DFT results

crystal & space group & system & theory & remark & result \\
\hline
V2Ni3Pd3 & Pmmm & (1+1) SL & DFT (PBEsol) & - & volume 12.4 Å³ per atom \\
MgCu2SnSe2S2 & P222 & (2+2) SL & DFT (PBEsol) & - & reflectance at 589 nm 25.13 %; refractive index at 589 nm 2.777; extinction coefficient at 589 nm 0.755; refractive index at 193 nm 2.225; extinction coefficient at 193 nm 1.996 \\
Ti3Pb & Pm-3n & - & hybrid DFT (HSE06) & doubtful: the cells may be in different spin or electronic states, so their differences needn't come from the stated change & volume 18.7 Å³ per atom \\
Ti2Ge & I4/mcm & - & DFT (r2SCAN) & doubtful: the average over energy may be far from the value at the Fermi level itself, and can even change the other way & density of states within about 0.4 eV of the Fermi level 0.566 states/eV per atom \\
Zr2Co & I4/mmm & - & SOGGA & - & magnetic moment 0.21 μB per atom \\
Ca2Mg4Se3S3 & P2/c & (2+2) SL & PET-OMat-S+D3(BJ) (machine-learned potential) & - & formation energy -1.68 eV per atom \\
B2AsP & P-4m2 & (1+1) SL & hybrid DFT (HSE06) & doubtful & electron effective mass 0.40 electron masses \\
Pd4CoNi & P4/nmm & - & DFT (PBEsol) & - & volume 13.3 Å³ per atom \\
Sr2Ag2Bi2Se3S3 & Pm & (1+1) SL & rev-vdW-DF2 & - & computed band gap 0.85 eV \\
YLuAg2Te4 & P-3m1 & (1+1) SL & DFT-LDA & - & electron effective mass 0.51 electron masses \\
Hf2CoSb & P21/m & - & r2SCAN+rVV10 & - & density of states within about 0.4 eV of the Fermi level 0.587 states/eV per atom \\
In4P2AsSb & I-4 & - & TASK & - & hole mass (harmonic mean over directions) 0.158 m_e \\
ordered GeS0.25Se0.75 & Pm & - & r2SCAN+rVV10 & - & hole mass (harmonic mean over directions) 1.173 m_e \\
PbZnSeTe & - & 2D form & v2-sregTM & doubtful & ionization energy 5.76 eV \\
KNaIn2As2 & P21/m & (2+2) SL & SevenNet-0 (machine-learned potential) & - & bulk modulus 20 GPa \\
TiZnMg2 & P4/mmm & - & DFT (PBEsol) & - & lattice constant a 4.039 Å; lattice constant c 4.303 Å; density 3.829 g/cm³; mean distance to the nearest neighbour 2.856 Å; mean distance from Zn to its 12 nearest neighbours 2.919 Å \\
Rb2CuP & Cmcm & - & DFT (r2SCAN) & - & volume 29.2 Å³ per atom \\
Fe2Co4ZnSi & P4/mmm & (1+1) SL & DFT (r2SCAN) & - & bulk modulus 211 GPa \\
ZrMnGeC & P-6m2 & - & DFT (r2SCAN) & doubtful & volume 14.3 Å³ per atom \\
Ti2Ir2SiGe & Pmn21 & - & SevenNet-l3i5 (machine-learned potential) & - & formation energy -0.88 eV per atom \\
defect chalcopyrite HgGa2S4 & - & - & LAK & doubtful: it includes the strain energy of another functional's geometry & formation energy -0.69 eV per atom \\
HfVTe4 & P-3m1 & (1+1) SL & DFT-LDA & - & computed band gap 0.00 eV \\
NbMoAs4 & P2/c & 2 + 2 superlattice & DFT (r2SCAN) & - & formation energy -0.44 eV per atom \\
UCo2Ni2Sn & Imm2 & (1+1) SL & DFT (PBEsol) & - & density 12.03 g/cm³; mean distance to the nearest neighbour 2.543 Å; lattice constant a 4.795 Å; lattice constant b 4.946 Å; lattice constant c 6.893 Å; mean distance from Co to its 6 nearest neighbours 2.448 Å \\
SrLaAu4Sn4 & P4/nmm & (2+2) SL & DFT (r2SCAN) & - & density 9.939 g/cm³; mean distance to the nearest neighbour 2.876 Å; lattice constant a 4.702 Å; lattice constant c 22.51 Å; mean distance from Sr to its 16 nearest neighbours 3.642 Å; mean distance from La to its 16 nearest neighbours 3.608 Å \\
ZrHfCrSe & Pmma & (2+2) SL & hybrid DFT (HSE06) & - & computed band gap 0.00 eV \\
CuSiAsTe & R3m & - & DFT (r2SCAN) & - & volume 23.4 Å³ per atom \\
Ba2AlGaSn2H2 & P3m1 & 2 + 2 superlattice & hybrid DFT (HSE06) & - & density 5.230 g/cm³; mean distance to the nearest neighbour 2.216 Å; lattice constant a 4.574 Å; lattice constant c 21.40 Å; mean distance from Al to its nearest neighbour 1.726 Å; mean distance from Ga to its nearest neighbour 1.725 Å \\
NbPtSi & Pnma & - & WC & - & density of states within about 0.4 eV of the Fermi level 0.574 states/eV per atom \\
MgSiN2 & Cm & - & DFT (PBEsol) & doubtful & electron effective mass 0.49 electron masses \\
Mg2Ga2S5 & - & 2D form & DFT-LDA & - & electron affinity 4.38 eV \\
Mg4SSe3 & I-42m & - & PET-OMAD-S+D3(BJ) (machine-learned potential) & - & volume 24.4 Å³ per atom \\